DFT results

PBEsol gives the (110) facet of Hf$_2$MnIr intermetallic (P4/mmm) (9.0 Å film) a magnetic moment per atom of 0.31 μ_B/atom.

r²SCAN predicts that praseodymium silver antimonide (PrAgSb$_2$) (P4/nmm) has a magnetic moment per atom of 0.51 μ_B/atom.

PBEsol gives the (001) facet of scandium iron silicide (ScFe$_4$Si$_2$) (P4$_2$/mnm) (5.6 Å film) a magnetic moment per atom of 1.04 μ_B/atom.

MS0 predicts that niobium titanium vanadium oxide (Nb$_2$TiVO$_8$) (Cmmm) has a magnetic moment per atom of 0.24 μ_B/atom.